DFT results

crystal	symmetry	method	remark	result
TiRhGa	F-43m	r²SCAN	the magnetic order is undecided	net magnetic moment 0.49 μB per atom
PbSc2Se4	Pnma, orthorhombic	HSE06	-	theoretical band gap 1.99 eV
Li3PtSi	P6_3/mmc, hexagonal	r²SCAN	-	formation energy -0.60 eV per atom
MnCoAl2	P4/mmm	r²SCAN	-	density 5.62 g/cm³; energy above competing phases 20 meV/atom; cohesive energy 4.20 eV/atom; states at Fermi level 0.33 per eV per atom
BeInGaSe4	I-4, tetragonal	r²SCAN	-	net magnetic moment 0.00 μB per atom
CaNbO3(OH)	P2_1, monoclinic	r²SCAN	-	electronic permittivity 4.11; lowest optical vibration at Γ 82 cm⁻¹; highest vibration at Γ, with the longitudinal shift 3207 cm⁻¹; mean frequency of the polar vibrations 147 cm⁻¹
CaScGe	P4/nmm, tetragonal	r2SCAN+rVV10	-	net magnetic moment 0.33 μB per atom
YGaGeO5	Pbam, orthorhombic	r²SCAN	-	theoretical least direct gap 4.25 eV